DFT (PBEsol) run on YZrAs, film, in (100) orientation,, around 8 Å in thickness, indices relative to the ordered structure's axes, outermost Y exchanged for Tb finished: density of states N(E) averaged over approximately E_F ± 0.2 eV = 2.074 states/eV per atom, degree of spin polarisation around E_F = -50.52 %, highest spin magnetic moment among all atomic sites = 5.840 Bohr magnetons